Simulation summary

r2SCAN molecular dynamics predicts that the recoil ejection of O from the surface of reconstructed F-terminated a-Al$_{2}$O$_{3}$ surface (1.11 nm² slab at 0 K, O launched at 12.66 eV along the outward normal from 1.41 Å below the top atom, 3 bonds to substrate Al, single run) (remark: a learned potential made the glass) has a kinetic energy of the oxygen atom's motion normal to the surface at 4.42 fs into the trajectory of 11.53 eV, a kinetic energy of the oxygen atom's motion normal to the surface at 9.28 fs into the trajectory of 8.29 eV, a kinetic energy of the oxygen atom's motion normal to the surface at 14.21 fs into the trajectory of 5.04 eV, a kinetic energy of the oxygen atom's motion normal to the surface at 22.33 fs into the trajectory of 2.52 eV, a kinetic energy of the oxygen atom's motion normal to the surface at 32.73 fs into the trajectory of 1.74 eV and a kinetic energy of the oxygen atom's motion normal to the surface at 44.97 fs into the trajectory of 1.25 eV.